Relaxed structures from a DFT study of Cu on Si's site at the C core of the basal 90° Shockley partial in SiC (P63mc)

They can include metastable forms and reference structures, such as a clean host or a free molecule. Learned potentials proposed many of the starting structures, and made any amorphous part.

The defect in the dipole's cell (C448CuSi447, charge -1, net moment 2 μB), relaxed in r2SCAN:
896
Lattice="19.5304 -20.1947 -1.4829 17.7455 20.1947 1.5496 0 0 12.3107" pbc="T T T"
C 7.009 -2.978 -0.082
Si 5.332 -2.251 -0.104
C 19.095 -17.971 -0.04
Si 20.894 -17.347 -0.042
C 20.979 -15.451 -0.016
C 15.687 -15.425 -0.017
Si 17.461 -14.802 -0.012
Si 22.774 -14.829 -0.01
C 17.498 -12.908 0.011
C 22.812 -12.921 0.018
Si 15.736 -12.276 0.013
Si 21.041 -12.287 0.018
Si 26.386 -12.312 0.04
C 10.429 -10.415 0.025
C 15.735 -10.397 0.033
C 21.051 -10.391 0.038
C 26.396 -10.392 0.049
Si 13.963 -9.778 0.034
Si 19.272 -9.76 0.04
Si 24.618 -9.747 0.047
C 8.648 -7.951 0.007
C 29.973 -7.824 0.05
Si 10.42 -7.353 0.04
C 31.812 -5.317 0.025
Si 6.934 -4.848 -0.031
Si 28.179 -4.576 0.035
C 33.734 -2.812 -0.011
C 28.169 -2.601 0
Si 31.966 -2.15 -0.026
C 13.941 -7.9 0.053
C 19.25 -7.864 0.061
C 24.614 -7.829 0.064
Si 15.696 -7.258 0.062
Si 21.022 -7.231 0.066
Si 26.399 -7.178 0.065
C 10.412 -5.506 0.065
C 15.645 -5.375 0.088
C 20.969 -5.339 0.089
C 26.383 -5.255 0.08
Si 12.138 -4.815 0.089
Si 17.392 -4.727 0.093
Si 22.738 -4.693 0.096
C 12.084 -2.933 0.139
C 17.28 -2.836 0.118
C 22.622 -2.799 0.126
Si 15.482 -2.217 0.13
Si 20.795 -2.187 0.122
Si 26.226 -2.076 0.133
C 20.581 -0.304 0.141
Si 18.774 0.323 0.133
Si 10.32 -2.401 0.165
C 15.261 -0.335 0.158
Si 13.429 0.282 0.208
Si 24.049 0.369 0.197
C 25.843 -0.22 0.302
C 9.897 -0.572 0.464
C 8.306 -0.555 1.103
C 29.62 -0.195 1.301
C 4.431 -2.879 1.444
Si 7.889 -2.382 1.445
Si 2.709 -2.214 1.447
C 2.919 -0.32 1.405
Si 4.747 0.296 1.361
Si 31.41 0.386 1.422
C 4.891 2.185 1.404
Si 6.733 2.763 1.429
Si 18.241 -17.334 1.502
C 23.65 -15.471 1.525
C 18.325 -15.442 1.523
Si 14.832 -14.777 1.526
Si 20.109 -14.813 1.527
C 14.856 -12.894 1.548
Si 7.767 -7.347 1.539
C 7.779 -5.493 1.523
C 30.998 -2.759 1.527
Si 34.668 -2.186 1.522
Si 29.208 -2.051 1.499
C 34.875 -0.292 1.485
Si 36.679 0.333 1.496
C 31.584 2.275 1.496
Si 33.358 2.881 1.508
Si 28.166 3.021 1.525
C 6.805 4.681 1.482
C 28.179 4.869 1.54
Si 29.948 5.451 1.537
C 8.628 7.234 1.544
C 12.208 9.78 1.548
Si 10.429 10.437 1.542
C 15.8 12.309 1.529
C 21.1 12.283 1.533
Si 17.584 12.931 1.526
Si 22.872 12.889 1.535
Si 12.242 12.973 1.527
C 17.643 14.824 1.503
C 22.908 14.763 1.51
Si 14.098 15.484 1.501
Si 19.434 15.452 1.499
C 19.55 17.348 1.466
Si 17.808 17.995 1.466
C 20.149 -12.913 1.552
C 25.485 -12.942 1.573
Si 13.091 -12.271 1.55
Si 18.383 -12.283 1.554
Si 23.713 -12.296 1.563
C 13.087 -10.405 1.568
C 18.387 -10.394 1.574
C 23.723 -10.388 1.581
Si 11.313 -9.805 1.567
Si 16.613 -9.764 1.576
Si 21.942 -9.755 1.582
Si 27.292 -9.749 1.592
C 11.302 -7.944 1.579
C 16.588 -7.876 1.597
C 21.927 -7.85 1.602
C 27.296 -7.817 1.6
Si 13.054 -7.296 1.594
Si 18.352 -7.243 1.603
Si 23.706 -7.21 1.607
Si 29.079 -7.172 1.588
C 13.02 -5.424 1.623
C 18.296 -5.356 1.627
C 23.665 -5.31 1.628
C 29.092 -5.235 1.576
Si 9.541 -4.912 1.606
Si 14.752 -4.751 1.632
Si 20.054 -4.714 1.633
Si 30.924 -4.661 1.561
Si 25.446 -4.646 1.631
C 10.572 2.058 1.583
C 21.254 2.229 1.648
C 26.431 2.39 1.639
Si 17.706 2.837 1.643
Si 22.989 2.877 1.647
C 12.244 4.673 1.606
C 17.62 4.726 1.613
C 22.924 4.761 1.612
Si 8.617 5.287 1.559
Si 14.021 5.329 1.606
Si 19.382 5.365 1.609
Si 24.665 5.432 1.597
C 13.995 7.24 1.579
C 19.342 7.258 1.584
C 24.644 7.301 1.578
C 29.954 7.32 1.558
Si 12.205 7.863 1.571
Si 17.56 7.879 1.579
Si 22.87 7.895 1.58
Si 28.18 7.923 1.563
C 17.551 9.771 1.557
C 22.857 9.767 1.563
Si 15.776 10.406 1.55
Si 21.089 10.398 1.556
Si 26.397 10.382 1.566
C 9.556 -3.084 1.674
C 14.655 -2.861 1.666
C 19.937 -2.821 1.657
C 25.352 -2.746 1.669
Si 12.869 -2.257 1.689
Si 18.128 -2.201 1.659
Si 23.488 -2.157 1.67
C 17.927 -0.317 1.673
C 23.222 -0.279 1.722
Si 16.111 0.309 1.687
Si 21.421 0.338 1.684
C 15.949 2.201 1.654
Si 12.309 2.765 1.659
C 12.585 -0.382 1.773
Si 10.704 0.202 1.911
Si 26.624 0.544 1.884
Si 7.471 0.231 2.744
Si 28.832 0.548 2.805
C 5.599 -0.372 2.872
C 7.526 2.087 2.924
C 19.096 -17.97 3.039
Si 20.895 -17.347 3.039
Si 6.934 -4.847 3.046
C 7.006 -2.977 2.994
Si 5.325 -2.253 2.972
C 32.235 -0.263 2.975
Si 2.067 0.32 2.955
Si 34.033 0.349 3.019
C 2.226 2.212 2.977
C 34.201 2.239 3.045
C 29.008 2.395 3.041
Si 4.045 2.823 2.969
Si 30.766 2.943 3.043
Si 5.929 5.33 3.026
C 14.975 14.841 3.043
C 20.287 14.806 3.043
Si 22.069 15.423 3.04
Si 16.777 15.465 3.038
C 16.892 17.362 3.011
C 20.979 -15.451 3.063
C 15.687 -15.425 3.06
Si 17.461 -14.802 3.066
Si 22.775 -14.829 3.068
C 17.498 -12.908 3.088
C 22.812 -12.921 3.096
Si 15.736 -12.276 3.09
Si 21.042 -12.287 3.095
Si 26.388 -12.315 3.121
C 10.429 -10.415 3.102
C 15.735 -10.397 3.111
C 21.051 -10.391 3.116
C 26.397 -10.393 3.127
Si 13.963 -9.778 3.111
Si 19.272 -9.76 3.118
Si 24.619 -9.748 3.125
C 8.648 -7.951 3.084
C 13.941 -7.9 3.131
C 19.25 -7.864 3.139
C 24.615 -7.829 3.142
C 29.973 -7.824 3.128
Si 10.42 -7.354 3.117
Si 15.696 -7.258 3.14
Si 21.022 -7.231 3.144
Si 26.399 -7.178 3.143
C 10.412 -5.507 3.142
C 31.812 -5.317 3.103
Si 28.179 -4.576 3.113
C 33.734 -2.812 3.067
C 28.169 -2.601 3.078
Si 31.966 -2.15 3.052
C 9.522 4.745 3.102
C 25.547 4.832 3.136
C 30.811 4.817 3.071
Si 11.317 5.285 3.134
Si 16.712 5.352 3.147
Si 22.033 5.382 3.146
Si 27.301 5.467 3.09
C 11.318 7.227 3.11
C 16.675 7.252 3.121
C 21.998 7.268 3.122
C 27.295 7.327 3.1
Si 9.529 7.856 3.091
Si 14.885 7.871 3.115
Si 20.221 7.884 3.119
Si 25.52 7.914 3.113
C 9.537 9.789 3.081
C 14.883 9.772 3.093
C 20.208 9.768 3.098
C 25.511 9.774 3.106
Si 13.104 10.415 3.086
Si 18.438 10.403 3.092
Si 23.738 10.387 3.099
C 13.127 12.329 3.068
C 18.457 12.299 3.069
C 23.739 12.26 3.079
Si 14.919 12.943 3.064
Si 20.234 12.919 3.068
C 15.646 -5.377 3.166
C 20.969 -5.339 3.167
C 26.383 -5.256 3.158
Si 12.139 -4.816 3.166
Si 17.393 -4.728 3.171
Si 22.738 -4.693 3.174
C 12.086 -2.936 3.216
C 17.282 -2.836 3.196
C 22.622 -2.799 3.204
Si 10.323 -2.398 3.242
Si 15.485 -2.219 3.207
Si 20.795 -2.187 3.199
Si 26.226 -2.076 3.21
C 15.267 -0.336 3.235
C 20.581 -0.304 3.219
Si 18.774 0.322 3.21
C 13.265 2.167 3.208
C 18.613 2.215 3.186
C 23.869 2.26 3.192
Cu 9.481 2.639 3.221
Si 15.027 2.815 3.189
Si 20.361 2.851 3.182
Si 25.571 2.971 3.176
C 14.942 4.709 3.151
C 20.28 4.738 3.152
Si 13.435 0.277 3.282
Si 24.049 0.369 3.275
C 25.843 -0.22 3.379
C 9.901 -0.568 3.548
C 8.313 -0.549 4.168
C 29.62 -0.195 4.379
Si 4.753 0.296 4.438
C 4.432 -2.878 4.525
Si 7.889 -2.38 4.516
Si 2.71 -2.213 4.526
C 2.922 -0.32 4.486
Si 31.41 0.386 4.5
C 4.912 2.185 4.508
Si 6.773 2.762 4.483
C 19.55 17.348 4.544
Si 17.808 17.995 4.544
C 18 19.89 4.517
Si 18.241 -17.333 4.58
C 23.652 -15.471 4.604
C 18.325 -15.441 4.601
Si 14.832 -14.776 4.603
Si 20.109 -14.813 4.605
C 14.856 -12.894 4.626
C 20.149 -12.913 4.629
Si 13.091 -12.271 4.628
Si 18.382 -12.283 4.631
Si 23.712 -12.297 4.641
C 13.087 -10.405 4.646
Si 11.313 -9.805 4.644
Si 7.767 -7.347 4.616
C 7.779 -5.494 4.599
Si 30.924 -4.661 4.639
C 30.998 -2.759 4.605
Si 34.668 -2.186 4.6
Si 29.208 -2.051 4.576
C 34.876 -0.292 4.563
Si 36.68 0.333 4.574
C 31.584 2.275 4.573
Si 33.358 2.881 4.586
Si 28.166 3.021 4.602
C 6.812 4.677 4.564
C 28.179 4.869 4.618
Si 8.624 5.281 4.63
Si 29.948 5.451 4.615
C 8.63 7.23 4.636
C 29.954 7.32 4.636
Si 12.205 7.862 4.646
Si 28.18 7.923 4.64
C 12.208 9.78 4.628
C 17.552 9.771 4.635
C 22.857 9.767 4.641
Si 10.429 10.436 4.619
Si 15.776 10.406 4.628
Si 21.089 10.398 4.634
Si 26.397 10.382 4.644
C 15.8 12.309 4.607
C 21.1 12.283 4.611
Si 17.584 12.931 4.604
Si 22.871 12.889 4.613
Si 12.242 12.973 4.605
C 17.643 14.824 4.581
C 22.907 14.764 4.588
Si 14.098 15.484 4.578
Si 19.434 15.452 4.577
C 25.485 -12.945 4.651
C 18.387 -10.394 4.652
C 23.724 -10.389 4.659
Si 16.613 -9.764 4.654
Si 21.942 -9.755 4.66
Si 27.292 -9.748 4.669
C 11.302 -7.945 4.656
C 16.588 -7.876 4.675
C 21.928 -7.851 4.68
C 27.296 -7.818 4.678
Si 13.054 -7.296 4.672
Si 18.352 -7.243 4.681
Si 23.707 -7.21 4.684
Si 29.08 -7.172 4.666
C 13.02 -5.425 4.7
C 18.296 -5.356 4.705
C 23.666 -5.31 4.706
C 29.092 -5.235 4.653
Si 9.541 -4.912 4.682
Si 14.754 -4.753 4.71
Si 20.054 -4.714 4.711
Si 25.446 -4.646 4.708
C 9.555 -3.085 4.749
C 14.659 -2.865 4.744
C 19.937 -2.822 4.735
C 25.352 -2.746 4.746
Si 18.128 -2.202 4.737
Si 23.488 -2.157 4.748
C 15.952 2.201 4.734
C 21.253 2.229 4.726
C 26.431 2.39 4.716
Si 12.327 2.757 4.748
Si 17.708 2.837 4.721
Si 22.989 2.877 4.725
C 12.246 4.669 4.684
C 17.621 4.726 4.691
C 22.924 4.761 4.689
Si 14.021 5.328 4.683
Si 19.382 5.365 4.686
Si 24.665 5.432 4.674
C 13.996 7.239 4.657
C 19.342 7.258 4.662
C 24.644 7.301 4.656
Si 17.56 7.879 4.657
Si 22.87 7.895 4.657
Si 12.876 -2.263 4.764
C 12.602 -0.394 4.848
C 17.928 -0.317 4.751
C 23.222 -0.279 4.8
Si 16.113 0.309 4.765
Si 21.421 0.338 4.762
C 10.634 2.042 4.829
Si 10.739 0.191 4.986
Si 26.624 0.544 4.961
Si 7.501 0.214 5.814
C 5.619 -0.359 5.947
Si 28.832 0.548 5.882
Si 5.333 -2.249 6.048
Si 2.069 0.322 6.033
C 7.688 2.107 6.027
Si 4.047 2.824 6.048
C 19.096 -17.97 6.117
Si 20.895 -17.346 6.116
C 20.979 -15.45 6.14
C 15.686 -15.424 6.138
Si 17.461 -14.801 6.143
Si 22.775 -14.828 6.146
Si 6.935 -4.848 6.122
C 7.01 -2.977 6.07
C 33.734 -2.812 6.145
Si 31.966 -2.15 6.13
C 32.234 -0.263 6.052
Si 34.033 0.349 6.097
C 2.229 2.213 6.058
C 34.201 2.239 6.123
C 29.008 2.395 6.119
Si 30.766 2.944 6.12
C 30.811 4.817 6.148
Si 5.93 5.328 6.102
C 13.127 12.329 6.146
C 18.457 12.299 6.147
Si 14.919 12.943 6.142
Si 20.234 12.919 6.145
C 14.975 14.841 6.121
C 20.287 14.806 6.121
Si 22.069 15.423 6.118
Si 16.777 15.465 6.116
C 16.892 17.362 6.09
C 17.497 -12.908 6.166
C 22.812 -12.921 6.174
Si 15.736 -12.276 6.168
Si 21.041 -12.287 6.173
Si 26.389 -12.318 6.196
C 10.429 -10.415 6.18
C 15.735 -10.396 6.188
C 21.051 -10.391 6.194
C 26.399 -10.397 6.204
Si 13.962 -9.778 6.189
Si 19.272 -9.76 6.196
Si 24.62 -9.749 6.202
C 8.648 -7.951 6.162
C 13.941 -7.9 6.209
C 19.25 -7.864 6.217
C 24.616 -7.83 6.219
C 29.973 -7.824 6.206
Si 10.42 -7.354 6.194
Si 15.696 -7.258 6.218
Si 21.022 -7.231 6.222
Si 26.4 -7.179 6.22
C 10.412 -5.507 6.22
C 15.646 -5.377 6.244
C 20.969 -5.339 6.245
C 26.383 -5.256 6.236
C 31.812 -5.317 6.181
Si 12.139 -4.817 6.243
Si 17.393 -4.728 6.249
Si 28.179 -4.576 6.19
C 28.169 -2.601 6.155
Si 9.567 2.684 6.191
C 9.531 4.624 6.189
C 14.945 4.711 6.229
C 20.28 4.738 6.23
C 25.547 4.832 6.214
Si 11.322 5.289 6.205
Si 16.713 5.353 6.225
Si 22.033 5.382 6.224
Si 27.301 5.467 6.168
C 11.311 7.22 6.186
C 16.675 7.253 6.199
C 21.998 7.268 6.2
C 27.296 7.327 6.177
Si 9.53 7.863 6.17
Si 14.885 7.87 6.192
Si 20.221 7.884 6.197
Si 25.52 7.914 6.19
C 9.538 9.791 6.16
C 14.883 9.772 6.171
C 20.208 9.768 6.176
C 25.511 9.774 6.184
Si 13.105 10.415 6.164
Si 18.438 10.403 6.17
Si 23.738 10.387 6.177
C 23.739 12.259 6.157
Si 22.738 -4.693 6.251
C 12.085 -2.936 6.293
C 17.282 -2.836 6.274
C 22.623 -2.799 6.282
Si 10.32 -2.405 6.318
Si 15.485 -2.219 6.285
Si 20.795 -2.187 6.277
Si 26.226 -2.076 6.288
C 15.268 -0.336 6.314
C 20.581 -0.304 6.297
Si 18.774 0.323 6.289
C 13.289 2.171 6.298
C 18.613 2.215 6.265
C 23.869 2.26 6.27
Si 15.039 2.817 6.274
Si 20.361 2.851 6.26
Si 25.571 2.971 6.253
Si 13.441 0.28 6.359
Si 24.049 0.369 6.353
C 25.843 -0.22 6.457
C 9.9 -0.582 6.619
C 8.311 -0.558 7.253
C 29.62 -0.195 7.456
Si 4.761 0.295 7.513
C 4.436 -2.875 7.601
Si 7.889 -2.388 7.597
Si 2.713 -2.212 7.603
C 2.928 -0.318 7.562
C 34.876 -0.292 7.641
Si 31.409 0.386 7.577
C 4.936 2.184 7.577
Si 6.785 2.765 7.577
C 6.82 4.676 7.642
C 19.551 17.348 7.623
Si 17.809 17.995 7.623
C 18.001 19.891 7.596
Si 18.238 -17.333 7.657
C 23.654 -15.47 7.68
C 18.324 -15.441 7.678
Si 14.832 -14.776 7.681
Si 20.107 -14.812 7.682
C 14.856 -12.894 7.703
C 20.148 -12.912 7.707
C 25.486 -12.945 7.727
Si 13.091 -12.271 7.706
Si 18.382 -12.283 7.709
Si 23.712 -12.296 7.718
C 13.087 -10.405 7.724
C 18.387 -10.394 7.73
C 23.724 -10.389 7.737
Si 11.313 -9.805 7.722
Si 16.613 -9.764 7.732
Si 21.942 -9.755 7.737
Si 27.292 -9.749 7.747
C 11.302 -7.944 7.734
Si 7.766 -7.348 7.694
Si 13.053 -7.296 7.75
Si 29.08 -7.171 7.743
C 7.778 -5.494 7.677
C 29.092 -5.235 7.731
Si 30.924 -4.66 7.717
C 30.997 -2.759 7.682
Si 34.668 -2.186 7.677
Si 29.208 -2.051 7.654
Si 36.68 0.333 7.652
C 31.583 2.275 7.651
Si 33.357 2.882 7.663
Si 28.166 3.021 7.68
C 28.179 4.869 7.695
Si 8.63 5.28 7.708
Si 29.948 5.451 7.693
C 8.636 7.218 7.708
C 13.994 7.238 7.734
C 19.342 7.258 7.74
C 24.644 7.301 7.733
C 29.954 7.32 7.714
Si 12.203 7.86 7.723
Si 17.56 7.879 7.735
Si 22.87 7.895 7.735
Si 28.18 7.923 7.718
C 12.207 9.778 7.705
C 17.552 9.771 7.713
C 22.857 9.767 7.718
Si 10.43 10.437 7.697
Si 15.776 10.406 7.706
Si 21.089 10.398 7.711
Si 26.397 10.382 7.722
C 15.8 12.309 7.684
C 21.1 12.284 7.689
Si 17.584 12.931 7.682
Si 22.872 12.889 7.69
Si 12.242 12.974 7.682
C 17.643 14.824 7.659
C 22.908 14.764 7.666
Si 14.098 15.484 7.656
Si 19.434 15.452 7.654
C 16.588 -7.875 7.753
C 21.928 -7.851 7.757
C 27.296 -7.818 7.755
Si 18.352 -7.243 7.759
Si 23.707 -7.21 7.762
C 13.019 -5.424 7.778
C 18.296 -5.356 7.783
C 23.666 -5.31 7.783
Si 9.541 -4.915 7.761
Si 14.752 -4.751 7.787
Si 20.054 -4.714 7.788
Si 25.446 -4.646 7.786
C 9.556 -3.089 7.828
C 14.653 -2.86 7.821
C 19.937 -2.821 7.813
C 25.352 -2.746 7.824
Si 12.867 -2.257 7.841
Si 18.128 -2.201 7.815
Si 23.488 -2.157 7.825
C 17.928 -0.317 7.83
Si 16.113 0.309 7.844
Si 21.422 0.338 7.84
C 10.515 2.085 7.821
C 15.956 2.202 7.817
C 21.254 2.229 7.804
C 26.431 2.39 7.794
Si 12.311 2.763 7.805
Si 17.711 2.837 7.803
Si 22.99 2.877 7.802
C 12.24 4.67 7.76
C 17.621 4.727 7.769
C 22.924 4.761 7.767
Si 14.022 5.328 7.759
Si 19.382 5.365 7.765
Si 24.665 5.432 7.752
C 12.583 -0.378 7.924
C 23.222 -0.279 7.878
Si 26.624 0.544 8.039
Si 10.706 0.19 8.053
Si 7.496 0.21 8.9
C 5.618 -0.359 9.027
Si 28.832 0.548 8.96
Si 5.333 -2.251 9.128
C 32.234 -0.263 9.13
Si 2.071 0.322 9.109
C 7.683 2.107 9.117
C 2.235 2.213 9.131
Si 4.055 2.825 9.123
C 19.093 -17.97 9.191
Si 20.891 -17.345 9.189
C 20.978 -15.45 9.215
C 15.687 -15.425 9.216
Si 17.461 -14.802 9.221
Si 22.773 -14.827 9.222
C 17.497 -12.908 9.244
C 22.811 -12.92 9.25
Si 15.736 -12.276 9.246
Si 21.04 -12.287 9.25
C 8.648 -7.951 9.239
Si 6.935 -4.849 9.201
C 7.01 -2.978 9.15
C 33.733 -2.812 9.222
C 28.169 -2.601 9.233
Si 31.966 -2.15 9.207
Si 34.033 0.349 9.174
C 34.199 2.239 9.2
C 29.008 2.395 9.197
Si 30.766 2.944 9.198
C 30.811 4.817 9.226
Si 5.931 5.33 9.182
Si 27.301 5.467 9.246
Si 9.53 7.861 9.247
C 9.537 9.789 9.236
C 14.883 9.772 9.248
Si 13.104 10.414 9.241
Si 18.438 10.404 9.247
C 13.127 12.328 9.224
C 18.458 12.299 9.224
C 23.739 12.259 9.235
Si 14.919 12.943 9.22
Si 20.234 12.919 9.223
C 14.975 14.841 9.199
C 20.289 14.807 9.199
Si 22.07 15.425 9.195
Si 16.777 15.465 9.194
C 16.892 17.363 9.167
Si 26.388 -12.316 9.275
C 10.429 -10.415 9.258
C 15.735 -10.396 9.266
C 21.051 -10.39 9.271
C 26.399 -10.395 9.282
Si 13.962 -9.778 9.267
Si 19.272 -9.76 9.273
Si 24.619 -9.749 9.28
C 13.941 -7.9 9.286
C 19.25 -7.864 9.294
C 24.615 -7.83 9.297
C 29.973 -7.824 9.283
Si 10.42 -7.354 9.273
Si 15.696 -7.258 9.295
Si 21.022 -7.231 9.3
Si 26.399 -7.178 9.298
C 10.412 -5.507 9.298
C 15.645 -5.375 9.321
C 20.969 -5.339 9.322
C 26.383 -5.256 9.313
C 31.812 -5.317 9.258
Si 12.138 -4.816 9.321
Si 17.392 -4.727 9.326
Si 22.738 -4.693 9.329
Si 28.179 -4.576 9.268
C 18.616 2.215 9.344
C 23.87 2.26 9.347
Si 9.546 2.692 9.301
Si 15.024 2.816 9.345
Si 20.363 2.851 9.339
Si 25.571 2.971 9.331
C 9.527 4.627 9.272
C 14.939 4.709 9.307
C 20.28 4.738 9.308
C 25.547 4.832 9.292
Si 11.321 5.291 9.289
Si 16.711 5.352 9.302
Si 22.033 5.382 9.302
C 11.311 7.219 9.265
C 16.673 7.252 9.277
C 21.998 7.268 9.278
C 27.296 7.327 9.255
Si 14.884 7.87 9.27
Si 20.221 7.884 9.275
Si 25.521 7.914 9.268
C 20.209 9.768 9.254
C 25.511 9.774 9.262
Si 23.738 10.387 9.254
C 12.084 -2.933 9.37
C 17.279 -2.835 9.352
C 22.623 -2.799 9.36
Si 10.32 -2.403 9.395
Si 15.482 -2.217 9.362
Si 20.795 -2.187 9.355
Si 26.226 -2.076 9.366
C 15.26 -0.334 9.391
C 20.581 -0.304 9.375
Si 13.428 0.28 9.438
Si 18.775 0.323 9.367
Si 24.049 0.369 9.43
C 13.251 2.171 9.364
C 25.843 -0.22 9.535
C 9.899 -0.572 9.694
C 8.308 -0.556 10.335
C 29.62 -0.195 10.534
C 2.926 -0.318 10.64
Si 4.758 0.295 10.594
Si 18.24 -17.333 10.734
C 4.435 -2.875 10.679
Si 7.89 -2.386 10.677
Si 2.712 -2.212 10.681
Si 29.208 -2.051 10.732
C 34.875 -0.292 10.717
Si 36.679 0.333 10.728
Si 31.409 0.386 10.655
C 4.929 2.185 10.654
C 31.584 2.275 10.729
Si 6.776 2.767 10.667
Si 33.357 2.882 10.741
C 6.816 4.678 10.721
C 17.643 14.824 10.737
C 22.908 14.764 10.744
Si 14.098 15.484 10.734
Si 19.435 15.453 10.732
C 19.552 17.349 10.699
Si 17.809 17.996 10.7
C 18.003 19.891 10.672
C 23.648 -15.469 10.754
C 18.325 -15.441 10.756
Si 14.832 -14.776 10.759
Si 20.108 -14.813 10.76
C 14.856 -12.894 10.781
C 20.149 -12.913 10.785
C 25.483 -12.942 10.803
Si 13.091 -12.271 10.783
Si 18.382 -12.283 10.787
Si 23.711 -12.295 10.796
C 13.087 -10.405 10.801
C 18.387 -10.394 10.807
C 23.723 -10.388 10.814
Si 11.313 -9.805 10.8
Si 16.613 -9.764 10.809
Si 21.942 -9.755 10.815
Si 27.291 -9.747 10.825
C 11.302 -7.944 10.812
C 16.588 -7.875 10.831
C 21.927 -7.85 10.835
C 27.296 -7.817 10.833
Si 7.767 -7.347 10.772
Si 13.053 -7.296 10.828
Si 18.352 -7.242 10.837
Si 23.707 -7.21 10.839
Si 29.08 -7.172 10.821
C 7.779 -5.493 10.755
C 29.092 -5.235 10.808
Si 9.542 -4.913 10.838
Si 30.924 -4.66 10.794
C 30.998 -2.759 10.76
Si 34.668 -2.186 10.755
Si 28.166 3.021 10.758
C 12.238 4.672 10.841
C 17.62 4.726 10.846
C 22.924 4.761 10.845
C 28.179 4.869 10.773
Si 8.627 5.284 10.794
Si 14.02 5.328 10.839
Si 19.382 5.365 10.842
Si 24.665 5.432 10.83
Si 29.948 5.451 10.77
C 8.635 7.22 10.784
C 13.993 7.239 10.812
C 19.342 7.258 10.817
C 24.645 7.302 10.811
C 29.954 7.32 10.791
Si 12.202 7.86 10.803
Si 17.559 7.879 10.812
Si 22.87 7.895 10.813
Si 28.18 7.923 10.796
C 12.207 9.778 10.782
C 17.552 9.771 10.79
C 22.857 9.767 10.796
Si 10.43 10.437 10.774
Si 15.776 10.406 10.783
Si 21.089 10.398 10.789
Si 26.397 10.382 10.799
C 15.8 12.309 10.762
C 21.1 12.284 10.766
Si 17.584 12.931 10.759
Si 22.872 12.889 10.768
Si 12.242 12.974 10.76
C 13.019 -5.424 10.856
C 18.296 -5.355 10.86
C 23.666 -5.31 10.861
Si 14.752 -4.75 10.865
Si 20.054 -4.714 10.866
Si 25.446 -4.646 10.864
C 9.557 -3.085 10.905
C 14.652 -2.859 10.899
C 19.936 -2.821 10.891
C 25.352 -2.746 10.902
Si 12.866 -2.256 10.921
Si 18.127 -2.201 10.892
Si 23.488 -2.157 10.903
C 17.925 -0.317 10.906
Si 16.109 0.309 10.921
Si 21.422 0.338 10.918
C 10.505 2.09 10.893
C 15.949 2.202 10.887
C 21.255 2.229 10.882
C 26.431 2.39 10.872
Si 12.303 2.766 10.892
Si 17.707 2.837 10.876
Si 22.99 2.877 10.88
C 12.579 -0.376 11.005
C 23.222 -0.279 10.956
Si 10.7 0.193 11.139
Si 26.624 0.544 11.117
Si 7.49 0.214 11.984
Si 28.832 0.548 12.038
C 5.614 -0.359 12.106
C 32.234 -0.263 12.207
Si 2.066 0.321 12.186
C 7.671 2.108 12.197
C 2.22 2.213 12.202
Si 4.033 2.826 12.195
C 16.892 17.362 12.244
Si 34.033 0.349 12.251
C 34.201 2.239 12.277
C 29.008 2.395 12.274
Si 30.766 2.944 12.276
C 30.811 4.817 12.304
Si 5.925 5.333 12.261
Si 27.301 5.467 12.323
C 11.31 7.221 12.344
C 27.296 7.327 12.333
Si 9.528 7.866 12.325
Si 14.885 7.87 12.348
Si 25.521 7.914 12.346
C 9.537 9.792 12.313
C 14.883 9.772 12.325
C 20.208 9.768 12.331
C 25.512 9.774 12.34
Si 13.104 10.415 12.319
Si 18.438 10.403 12.325
Si 23.738 10.387 12.332
C 13.127 12.329 12.301
C 18.458 12.299 12.302
C 23.739 12.26 12.312
Si 14.919 12.944 12.297
Si 20.234 12.919 12.301
C 14.975 14.841 12.276
C 20.288 14.807 12.276
Si 22.07 15.424 12.273
Si 16.777 15.465 12.271
C 13.265 2.172 12.435
C 18.612 2.215 12.419
C 23.87 2.26 12.425
Si 9.537 2.695 12.407
Si 15.028 2.817 12.42
Si 20.361 2.851 12.415
Si 25.571 2.971 12.409
C 9.523 4.63 12.351
C 14.942 4.71 12.384
C 20.28 4.738 12.385
C 25.547 4.832 12.369
Si 11.317 5.292 12.373
Si 16.712 5.353 12.38
Si 22.033 5.382 12.379
C 16.674 7.252 12.354
C 21.998 7.268 12.355
Si 20.221 7.884 12.352
C 17.999 19.891 13.749
